Compound	Space group	Case	Method	Remark	Result
breakdown of CCHCH(O)CCC already adsorbed on molybdenum (110) into CCCCHO* and CHC*	-	-	optB88-vdW//rev-vdW-DF2	not checked against measurements	surface reaction energy ΔE, each adsorbate in its own cell -1.01 eV
alpha-quartz O2Si	-	complex of an interstitial H atom and a F-for-O substitution (H_i–F_O), charge state +1, total spin 1/2, approximate point group C1	r²SCAN on HSE06 geometries	this charge is never the stable one	net spin magnetization summed over all F sites 0.00 electrons; net spin magnetization summed over all H sites 0.74 electrons; net spin magnetization summed over all O sites 0.24 electrons; net spin magnetization summed over all Si sites 0.02 electrons
3C-CSi	F-43m, cubic	Al-for-C substitution (Al_C), q = +1, S = 2/2, without phonon–carrier scattering, n_def = 1×10²⁰ cm⁻³	PBEsol (partly with r²SCAN force constants) + T-matrix and Boltzmann transport	the same calculation in r2SCAN missed its lab check on dopants that give free carriers; leaves out scattering by the defect's spin or reorientation; may not be converged in the phonon mesh; rough, as its electronic state depends on the k-points; sensitive to a small gap between the defect's levels	phonon thermal conductivity at 300 K with the defect's mass mismatch but unchanged force constants 411 W/(m·K)
gas-phase reaction YCp2(SiMe3) → YCp2 + SiMe3	-	-	a collision-limit estimate on ωB97M(2)//PBE0-D3(BJ)	not checked against measurements	log10 of an upper bound on the high-pressure rate constant in s⁻¹ at 200 °C -8.3; log10 of an upper bound on the high-pressure rate constant in s⁻¹ at 300 °C -3.5; log10 of an upper bound on the high-pressure rate constant in s⁻¹ at 400 °C -0.2
HfSiO4	I41/amd	Si on Hf's site, charge +1, spin 1/2, about C1 symmetry, nucleus: O with 1 Si at 1.63 Å and 2 Hf at 2.13 to 2.24 Å, 2.65 Å from the atom with the most spin	hybrid DFT (HSE06)	a lower, rearranged state exists	isotropic hyperfine interaction with the oxygen-17 nucleus -4.96 MHz; ¹⁷O anisotropic hfi parameter (A∥ − a)/2 -6.83 MHz; nuclear quadrupole coupling constant of ¹⁷O -2.60 MHz; asymmetry of the EFG tensor 0.79; net spin within the atom's Voronoi cell 0.037 electrons; PAW-sphere s spin population of the atom 0.001 electrons
SiH3 on CoSi2(110) with mixed Co/Si termination	-	cell cross-section 1.21 nm^2	r²SCAN+rVV10//rev-vdW-DF2	not checked against measurements	average formation energy per adsorbate with respect to SiH4 and H2 gases, 6.6 adsorbates/nm² -0.92 eV; average formation energy per adsorbate with respect to SiH4 and H2 gases, 7.4 adsorbates/nm² -0.73 eV; average formation energy per adsorbate with respect to SiH4 and H2 gases, 8.2 adsorbates/nm² -0.60 eV; average formation energy per adsorbate with respect to SiH4 and H2 gases, 9.9 adsorbates/nm² -0.26 eV
HfO2:Sr (3.12 cat%) in the monoclinic P21/c phase with compensating V_O on 1.56% of sites	-	film constrained in plane to the (111) net of the polar phase, biaxially strained by +3%, own lowest-energy orientation, alloy modeled by one Hf31SrO63 SQS	DFT (r2SCAN)	not checked against measurements	mean static dielectric constant at fixed strain 18.9; static κ normal to the film at fixed strain, with the long axis about 55° and the 2-fold axis about 55° off the film normal and the normal in the obtuse angle 19.5; average ion-clamped dielectric constant ε_∞ 4.60; lowest principal static κ at fixed strain 15.5; intermediate principal static κ at fixed strain 19.9; largest principal static dielectric constant at fixed strain 21.5
C	Fd-3m, cubic	Al substitutional (Al_C), -1 charge state, 1 × 10²⁰ defects per cm³, excluding phonon scattering by free carriers	HSE06 (partly with r²SCAN force constants) + T-matrix and Boltzmann transport	the same calculation in r2SCAN missed its lab check on dopants that give free carriers	lattice thermal conductivity at 300 K with a boundary scattering length of 20 nm 63.0 W/(m·K); lattice thermal conductivity at 300 K with a boundary scattering length of 100 nm 171 W/(m·K); lattice thermal conductivity at 300 K with a boundary scattering length of 1000 nm 378 W/(m·K)
MoSi2	I4/mmm	antisite disorder, long-range order parameter 0.90, where 1 is ordered and 0 random	LDA on PBEsol geometries	run without spin, though such a defect may be magnetic	electronic density of states at the Fermi energy, N(E_F) 0.25 states/(eV atom); E − E_perfect per atom 0.157 eV atom⁻¹
hydrolysis of the In–Sb bond in the InSb cluster model In(OH)2(H2O)-SbH2 by H2O in aqueous solution	-	pure-water hydrolysis, 3 explicit water molecules added	ωB97M-V/SMD//B3LYP-D4	this method missed its lab check; includes the metal's uptake of water; the metal may hold too few waters	ΔG(separated reactants → reactant complex) at 25 °C -3.7 kJ mol⁻¹; Gibbs energy of the first transition state relative to the separated reactants (2 H transfers, 25 °C) 126.2 kJ/mol; Gibbs free energy of the intermediate (bond intact, no new ligand other than water on the metal) relative to the separated reactants at 25 °C 63.1 kJ mol⁻¹; Gibbs free energy of the product complex relative to the separated reactants at 25 °C 64.6 kJ mol⁻¹
low-density amorphous structure of InGaZnO4 at 4.75 grams per cubic centimetre	-	O atom (bonded to 3 Ga at 1.88 to 2.04 Å), quenched structure 7, no defects	HSE06 on r²SCAN geometries	such values missed their lab check; a learned potential made the glass	¹⁷O NMR quadrupolar coupling parameter C_Q 5.94 MHz
bond scission of adsorbed RuO4 that gives RuO3* and O* on ruthenium (10-15)	-	-	harmonic transition-state theory on rev-vdW-DF2	this method missed its lab check on barriers; it probably has a faster way to split	log10(k_f/s⁻¹) at 200 °C 11.9; log10(k_f/s⁻¹) at 300 °C 12.1; log10(k_f/s⁻¹) at 400 °C 12.2; lg(k_rev/s⁻¹) at 300 °C, site-normalised, unit coverages 3.6; log10 of the reactive uptake coefficient per gas-surface collision at T = 300 °C 0.0
the gas-phase reaction MoO2Br2 + Si(OH)(OSiH3)3 → MoO2(OSi(OSiH3)3)Br + HBr	-	second reactant: a molecular model of a lone silanol; surface modeled: silica	ωB97M-V//ωB97X-D3(BJ)	-	transmission coefficient κ (Eckart tunneling, highest TS, 100 °C) 1.3; transmission coefficient κ (Eckart tunneling, highest TS, 200 °C) 1.2; transmission coefficient κ (Eckart tunneling, highest TS, 300 °C) 1.1; transmission coefficient κ (Eckart tunneling, highest TS, 400 °C) 1.1
H transfer from adsorbed cyclo[CH2CH2CH2CHCHCH] to the W(110) surface to form adsorbed chd	-	chd: 1,3-cyclohexadiene	r²SCAN+rVV10//rev-vdW-DF2	the same calculation in rev-vdW-DF2 missed its lab check	activation energy from the adsorbed reactant 0.25 eV
Na interstitial in a-AlN	-	charge q = +1, E_F − E_VBM = E_g/2, mean of the per-cell minimum-energy sites	PBEsol on r²SCAN geometries	not checked against measurements; a learned potential made the glass; the glass settled further in some cells	heat of solution relative to bulk Na -0.03 eV; insertion energy relative to an isolated Na atom -1.18 eV
hexagonal La2O3	-	Ag-for-La substitution (Ag_La)	r²SCAN with HSE06 band edges	such peaks were too low in GaN	photoluminescence peak energy for radiative recombination of a conduction-band electron with the defect in charge state 0 2.12 eV